Formula	Method	Fraction of atoms intermixed into the seed by exchange [%]
palladium deposited at 0.3 monolayers per second on the (100) face of palladium at 430 K and +2% strain	PBE hop and exchange barriers with kinetic Monte Carlo	0.0
Rh(100) surface at 490 K under an incident Rh flux of 0.003 ML/s	PBE hop and exchange barriers with kinetic Monte Carlo	0.0